Simulation summary

| formula | space group | theory | elastic modulus c11 [GPa] | elastic modulus c12 [GPa] | elastic modulus c13 [GPa] | elastic modulus c22 [GPa] | elastic modulus c23 [GPa] | elastic modulus c33 [GPa] |
|---|---|---|---|---|---|---|---|---|
| orthorhombic Al3Rh2NiTi2Hf | Amm2 | r²SCAN | 231 | 119 | 118 | 275 | 125 | 270 |